| Formula | Symmetry | measured | Theory | Remark | Result |
|---|---|---|---|---|---|
| (10-10) In3Au2 surface | P6_3/mmc, #194 | - | DFT-r2SCAN | - | E_surf 0.71 J/m^2 |
| Hf2MgGd4K2O12 | C2/c, #15 | - | DFT-r2SCAN | - | cell volume per atom 14.3 Å^3/atom |
| La2Ta2O7Br2 | C2/m | - | DFT-r2SCAN | - | shear modulus μ 34 GPa; Young's modulus E 88 GPa |
| MgLuLa2Si2O9F | P1, #1 | - | DFT-r2SCAN | - | ρ_calc 5.47 g/cm³; decomposition energy (negative if stable) 46 meV per atom; cohesion energy 6.62 eV per atom |
| MgGd2La2CaSi2O12 | I4_1/acd, #142 | - | DFT-r2SCAN | - | heat of formation -3.42 eV per atom |
| HgF2·H2O | P-1 | - | r²SCAN+rVV10 | - | magnetic moment per atom 0.00 Bohr magnetons per atom |
| Nd2SeS2 | Pnma | - | DFT-HSE06 | 4f levels left out | theoretical electronic band gap 1.16 eV |
| bismuthinite (Bi2S3) | - | Bi2S3 (Pnma): smallest direct gap 1.7 eV (electrodeposited film) | r²SCAN+D4 | - | theoretical minimum direct energy gap 1.70 eV |
| Na14LiCuSi16O16N16 | P1 | - | DFT-r2SCAN | - | cell volume per atom 11.4 Å^3/atom |
| (131) Co4YB2C surface | Cmmm, #65 | - | DFT-r2SCAN | - | work function 4.33 eV |
| CrBaF6 | R-3m, #166 | - | DFT-HSE06 | the magnetic order is undecided | site magnetic moment (max.) 1.62 μ_B; volume magnetization μ_0M 0.21 T; ferromagnetic stabilization energy relative to the lowest competing magnetic order 0.0 meV per magnetic atom |
| InCl | F-43m, #216 | InCl (P213): density 4180 kg/m³ (298 K), cohesive energy 2.95 eV per atom | r²SCAN+rVV10 | - | ρ_calc 2.91 g/cm³; decomposition energy (negative if stable) 265 meV per atom; cohesion energy 2.73 eV per atom |
| Al2Cd2O5 | Cc, #9 | - | an optimally tuned hybrid with spin-orbit coupling | - | theoretical electronic band gap 3.68 eV |
| Ti3B8O6N8 | P3 | - | DFT-HSE06 | - | theoretical minimum direct energy gap 2.11 eV |
| Th2N3H2 | R-3m, #166 | - | r²SCAN+D4 | - | shear modulus μ 31 GPa; Young's modulus E 80 GPa |
| Al2Co3Ti | P-3m1, #164 | - | DFT-r2SCAN | - | ρ_calc 6.49 g/cm³; decomposition energy (negative if stable) 34 meV per atom; cohesion energy 4.89 eV per atom; density of states at the Fermi level 0.39 per eV per atom |